First-principles data

formula & space group & case & method & remark & result \\
\hline
CdIn2S4 & Fd-3m & (310) surface & r2SCAN+rVV10 & - & surface energy 0.68 J m-2 \\
BaCaPb & Pnma & - & r2SCAN+rVV10 & - & E$_{form}$ -0.78 eV/atom \\
tavorite Fe(SO$_{4}$)F & C2/c & - & r2SCAN+U & without scattering by spins & a-axis lattice thermal conductivity κ$_{lat}$ at 300 K (r2SCAN+U, phonon BTE) 5.31 W/m-K; κ$_{lat}$,b (300 K, BTE, r²SCAN+U) 1.98 W/m-K; κ$_{L}$ along c at 300 K (r2SCAN+U, phonon BTE) 4.46 W/m-K; largest eigenvalue of κ$_{lat}$ (r2SCAN+U, phonon BTE, T = 300 K) 5.33 W/m-K; average lattice thermal conductivity of the isotopically pure crystal at 300 K (BTE, r2SCAN+U) 3.87 W/m-K \\
DyCuSn & P63mc & - & r2SCAN & - & median-to-maximum ratio of the plasma frequencies along the three principal axes 1; solar absorptance α$_{s}$ (flat surface) 50 %; visible light transmission (VLT) at 10 nm film thickness 17 %; plasmonic FOM (−Re ε/Im ε) at 250 nm 0.39; power reflection coefficient at 250 nm 52 %; polarization contrast in reflectance at 250 nm 6 points \\
AgZn$_{2}$BO$_{4}$ & I-42m & - & r2SCAN & - & E$_{form}$ -1.63 eV/atom \\
Sr4Pd5Zn3 & Pm & (201) surface & r2SCAN & - & surface energy 0.77 J m-2 \\
CaRh$_{2}$Si$_{2}$ & I4/mmm & - & phonons alone in r2SCAN, at 300 K & - & electron mean free path λ at 300 K (r2SCAN, with any SOC correction) 15.7 nm; phonon-limited electrical resistivity at 300 K (r2SCAN, including any spin-orbit correction) 10.84 uOhm cm \\
tetragonal SiS2 & I-42d & - & B3LYP & - & magnetic moment per atom 0.00 μB per atom \\
ScInS$_{3}$ & Cmc2$_{1}$ & - & r2SCAN+rVV10 & - & lowest optical phonon frequency 46 cm-1; highest Γ-point phonon frequency including LO–TO splitting 406 cm-1 \\
UIr$_{2}$Ge$_{2}$ & P4/nmm & - & r2SCAN & - & magnetic moment per atom 0.00 μB per atom \\
beta-LiVO(PO$_{4}$) & - & - & r2SCAN+U & - & magnetic moment per atom 0.00 μB per atom \\
Ba$_{3}$Pd$_{4}$Sb$_{4}$ & C2/m & - & r2SCAN & - & mass density 7.26 g cm⁻³; energy above the convex hull of competing phases -5 meV/atom; atomization energy per atom 3.93 eV/atom; Fermi-level density of states 0.45 per eV per atom \\